DFT results

clean Co(0001) surface, band of the umbrella of CH3 bonded to C (one mode per cell) at the reacting site after the step EtSH → SEt* + H* (EtSH dissociates at a bond to H), 0.8 nm² supercell by PBEsol (remark: such values missed their lab check in r2SCAN+rVV10; the product may have lower forms) → harmonic wavenumber 1330 cm-1
breaking of the Ga-Sb bond in a cluster model of GaSb, GaCl2(H2O)-SbH2, on reaction with HCl in the aqueous phase, 3 extra explicit H2O, [preassociated etchant] = 1 M, via initial coordination of the entering group to the metal by ωB97M-V/C-PCM//B3LYP-D4 (remark: this method missed its lab check; includes the metal's uptake of water; the metal may hold too few waters) → Gibbs energy of the reactant complex relative to the separated reactants (25 °C) 10.9 kJ/mol, Gibbs energy of the first transition state relative to the separated reactants (Ga-Cl forms and Ga-O breaks, 25 °C) 31.4 kJ/mol, Gibbs energy of the first intermediate relative to the separated reactants (with the bond whole and a new group other than water on the metal, 25 °C) -16.0 kJ/mol, Gibbs energy of the second transition state relative to the separated reactants (H transfer, 25 °C) 66.3 kJ/mol, Gibbs energy of the second intermediate relative to the separated reactants (with the bond whole and a new group other than water on the metal, 25 °C) 46.7 kJ/mol, Gibbs energy of the third transition state relative to the separated reactants (Ga-Sb breaks, 25 °C) 45.5 kJ/mol
amorphous phase of InGaZnO4 (3 K/ps quench), O atom (bonded to 2 Ga and 1 Zn; 3.15 Å from the defect) at an O vacancy (charge +2; the missing O was bonded to 1 In, 1 Ga and 1 Zn; nearest metals Zn at 2.3 Å, Zn at 2.8 Å, Ga at 3.0 Å, Ga at 3.0 Å and In at 3.2 Å) by r2SCAN (remark: not checked against measurements; a learned potential made the glass; without the cell's charged background, about 0.2 eV higher per unit of positive charge; with the core hole its sign may differ) → initial-state O 1s binding-energy shift (relative to its element's mean in the defect-free film) -0.44 eV, initial-state O 1s binding-energy shift (relative to the same atom without the defect) -0.04 eV
reaction Ni(CH2CHCH2)* → Ni* + CH2CHCH2* on Ni-terminated δ-Ni2Si(100) (axes b < a < c) by rev-vdW-DF2 (remark: this method puts whole depositions too far uphill) → reaction energy (each species adsorbed separately) 0.02 eV
cubic diamond (C), pair made of interstitial carbon and interstitial carbon, charge +1, C2h symmetry, local vibrational mode: the 4th highest of 5 found about its light atoms by r2SCAN (remark: the defect has a further local mode, which wasn't calculated) → share of the mode's kinetic energy (on a C 1.33 Å from the defect's C, the highest in share of 4 such) 0.19, share of the mode's kinetic energy (on a C 1.33 Å from the defect's C, the 2nd highest in share of 4 such) 0.19, share of the mode's kinetic energy (on a C 1.33 Å from the defect's C, the 3rd highest in share of 4 such) 0.19, share of the mode's kinetic energy (on a C 1.33 Å from the defect's C, the 4th highest in share of 4 such) 0.19, share of the mode's kinetic energy (on one of the defect's two C) 0.09, share of the mode's kinetic energy (on the other of the defect's two C) 0.09
α-Al2O3 (R-3c), cobalt interstitial defect, spin magnetic moments of 3 and 2 μB in charge states +2 and +1, respectively by DD-r2SCAN (remark: such values missed their lab check) → emission width at 0 K (electron capture at charge +2) 0.79 eV, emission width at 0 K (hole capture at charge +1) 0.80 eV
gas-phase reaction In(OEt)3 + NH3 → In(NH2)(OEt)2 + EtOH by transition-state theory on CCSD(T)//PBE0-D3(BJ) (remark: not checked against measurements; the saddle lies below the separated products; the reactants first form a complex; the barrier from the reactants' complex may be much higher) → log10 of the rate per molecule in s⁻¹ under 100 Pa of the co-reactant (200 °C) 5.8, log10 of the rate per molecule in s⁻¹ under 100 Pa of the co-reactant (300 °C) 5.1, log10 of the rate per molecule in s⁻¹ under 100 Pa of the co-reactant (400 °C) 4.7
reactant complex of the gas-phase reaction Si(CH3)3(N(CH3)2) + cyclo[OSiH2OSiH2OSiH2OSiH2] → Si(CH3)3(OSiH2OSiH2OSiH2OSiH2N(CH3)2), singlet; second reactant: a molecular model of a siloxane ring of four Si; surface modeled: silica by ωB97X-D3(BJ) → Si-N distance (bond that the reaction forms) 2.26 Å, Si-N Mayer bond order (bond that the reaction forms) 0.36